DFT results

DFT (LDA) gives the (110) surface of Ta3Cr (P4/mmm) (8.9 Å film) a density of states within about 0.2 eV of the Fermi level of 1.036 states/eV per atom.
DFT-r2SCAN predicts that BaGa3 (P63/mmc) has a density of states within about 0.2 eV of the Fermi level of 0.572 states/eV per atom.
DFT-PBEsol gives an InCu₂Mg(110) slab (Fm3̄m, No. 225) (4.4 Å thin film) (remark: doubtful) a density of states within about 0.2 eV of the Fermi level of 0.317 states/eV per atom.
r²SCAN+D3(BJ) gives a Sc₆Se₅S(010) slab (C2/m, No. 12) (17.1 Å thin film) a density of states within about 0.2 eV of the Fermi level of 0.280 states/eV per atom.
DFT-PBEsol predicts that SnCuAu₄Mg₂ (R3̄m, No. 166) has a density of states within about 0.2 eV of the Fermi level of 0.282 states/eV per atom.
TM gives a Sn₃Ni(0001) slab (P6₃/m, No. 176) (7.9 Å thin film) (remark: doubtful) a density of states within about 0.2 eV of the Fermi level of 0.564 states/eV per atom.
DFT (LDA) predicts that the (100) surface of Ag7Cu (Cmmm) (19.4 Å film) has a density of states within about 0.2 eV of the Fermi level of 0.276 states/eV per atom.
DFT-HSE06 gives the (100) surface of LaMnFeSi2 (I-4m2) (7.9 Å film) a density of states within about 0.2 eV of the Fermi level of 0.340 states/eV per atom, a spin polarisation near the Fermi level of 12.57 % and a largest spin moment on one atom of 3.927 μB.
rev-vdW-DF2 gives MoTa₃ (P2₁/m, No. 11) a density of states within about 0.2 eV of the Fermi level of 0.901 states/eV per atom.
DFT-HSE06 predicts that a Sc₃YMg₃(0001) slab (P6₃/m, No. 176) (10.5 Å thin film) has a density of states within about 0.2 eV of the Fermi level of 1.222 states/eV per atom.
DFT-HSE06 gives BaCuSn (C2/m) a density of states within about 0.2 eV of the Fermi level of 0.495 states/eV per atom.
N12 predicts that a Ru₆V₅Si(010) slab (Cmmm, No. 65) (6.3 Å thin film) has a density of states within about 0.2 eV of the Fermi level of 1.058 states/eV per atom.
DFT-HSE06 predicts that Ni6In2SnSb (P-6m2) has a density of states within about 0.2 eV of the Fermi level of 0.422 states/eV per atom.
r²SCAN+D3(BJ)-ATM predicts that V₃AsN (Cmcm, No. 63) has a density of states within about 0.2 eV of the Fermi level of 0.774 states/eV per atom.
DFT-PBEsol predicts that a (001) surface slab of Sc₂Ti₂CBi₂ (≈15-Å-thick layer with the outermost Sc substituted by La, indices in the ordered crystal's lattice basis) has a density of states within about 0.2 eV of the Fermi level of 0.740 states/eV per atom.
SOGGA predicts that the (11-20) surface of CoNiCu3 (R3m) (7.4 Å film) has a density of states within about 0.2 eV of the Fermi level of 0.910 states/eV per atom, a spin polarisation near the Fermi level of -53.20 % and a largest spin moment on one atom of 1.809 μB.
SG4 gives GaPtLa₂ (P2₁/m, No. 11) a density of states within about 0.2 eV of the Fermi level of 0.950 states/eV per atom.
HISS gives a Pt₂ZrSr(110) slab (P4/mmm, No. 123) (4.8 Å thin film) a density of states within about 0.2 eV of the Fermi level of 0.453 states/eV per atom.
DFT-r2SCAN predicts that a Zn₃CuSc₃Si₂(101̄0) slab (P6̄2m, No. 189) (11.1 Å thin film) has a density of states within about 0.2 eV of the Fermi level of 0.486 states/eV per atom.
r²SCAN+SOC predicts that a PtY₂Si(010) slab (Amm2, No. 38) (5.9 Å thin film) has a density of states within about 0.2 eV of the Fermi level of 0.875 states/eV per atom.
DFT-PBEsol gives the (100) surface of Zr2InAl (I4/mmm) (8.6 Å film) a density of states within about 0.2 eV of the Fermi level of 0.932 states/eV per atom.
MS-PBEl predicts that an Al₃Co₂Nb(110) slab (P4/mmm, No. 123) (6.0 Å thin film) has a density of states within about 0.2 eV of the Fermi level of 0.884 states/eV per atom.
DFT-HSE06 predicts that an AgMg₂Sr(001) slab (Cmcm, No. 63) (4.2 Å thin film) has a density of states within about 0.2 eV of the Fermi level of 0.472 states/eV per atom.
DFT-PBEsol predicts that the (100) surface of UCuAs2 (P4/nmm) (5.9 Å film) has a density of states within about 0.2 eV of the Fermi level of 1.819 states/eV per atom, a spin polarisation near the Fermi level of 81.50 % and a largest spin moment on one atom of 1.952 μB.
HSE12s gives Ag₄Pd₅Pt (P4/mmm, No. 123) (remark: doubtful) a density of states within about 0.2 eV of the Fermi level of 0.523 states/eV per atom.
DFT-PBEsol gives a Zn₂Pd₃Pt₂(100) slab (C2/m, No. 12) (4.4 Å thin film) a density of states within about 0.2 eV of the Fermi level of 1.226 states/eV per atom.
DFT-HSE06 predicts that a (001) film of SrMg6La5 (about 8 Å thick ({110} on the underlying cubic axes), with Lu for the outermost La) (remark: doubtful) has a density of states within about 0.2 eV of the Fermi level of 0.761 states/eV per atom.
DFT-PBEsol gives a Zn₂Ag₂Ca(100) slab (I4/mmm, No. 139) (4.2 Å thin film) (remark: doubtful) a density of states within about 0.2 eV of the Fermi level of 0.460 states/eV per atom.
DFT-PBEsol gives a (001) surface slab of Pt₂Rh (about 12 Å thick, with iridium in place of the outermost platinum) a density of states within about 0.2 eV of the Fermi level of 1.830 states/eV per atom.
DFT-PBEsol gives Au₄Pd₃ (Immm, No. 71) a density of states within about 0.2 eV of the Fermi level of 0.519 states/eV per atom, a shear modulus (Hill average) of 47.78 GPa, a Young's modulus (Hill average) of 132.1 GPa, a Poisson's ratio (Hill average) of 0.383, a longitudinal speed of sound in a polycrystal of 3.901 km/s and a transverse speed of sound in a polycrystal of 1.700 km/s.
rVV10 predicts that the (100) surface of MgPt2Si2 (C2/m) (9.9 Å film) has a density of states within about 0.2 eV of the Fermi level of 0.286 states/eV per atom.
r²SCAN+D3(BJ) predicts that an Al₂Mo(001) slab (Cmcm, No. 63) (5.5 Å thin film) has a density of states within about 0.2 eV of the Fermi level of 0.789 states/eV per atom.